Simulation summary

YGaO3 (R-3c), on the lattice of YAlO3 by DFT (r2SCAN) -> mean electron effective mass 0.63 electron masses
InSe, ultrathin sheet by rSCAN -> mean electron effective mass 0.31 electron masses